Compound & Symmetry & System & Method & Result \\
\hline
MnPt$_{14}$Pd & P4/mmm & neutral missing Pt atom (site 2 of 5), supercell of 32 atoms & PBEsol+DMFT & largest lasting moment of a d shell in the paramagnet 4.016 μB; largest instantaneous moment of a d shell 4.106 μB \\
ordered Cd$_{0.75}$Zn$_{0.25}$S$_{0.5}$Te$_{0.5}$ & Pm & - & r²SCAN & computed widest gap near the Fermi level 0.978 eV; computed gap between filled and empty levels 0.978 eV \\
Zr$_4$V$_2$C$_3$N$_3$ & P3m1 & Mo on the vanadium site (next to 6 N), 1 in every 6 substituted & PET-OMat-S (machine-learned potential) & substitution energy 1.16 eV \\
Ca$_3$MgB$_{16}$ & Pm & - & MACE-MPA-0 (machine-learned potential) & volume 9.6 Å³/atom \\